formula & symmetry & system & method & computed band-gap energy [eV] \\
\hline
HfMoZr4N6 & Pm & -1.2% [001] uniaxial strain & HSE & 0.00 \\